When Al at the Σ5 (001) twist GB in bcc Mo (solute at the most compressed Mo site of the GB, 1 atom per 0.99 nm²) is calculated with r2SCAN meta-GGA (remark: this method missed its lab check), the solute binding energy relative to a substitutional site in bulk Mo, negative if bound is -0.11 eV.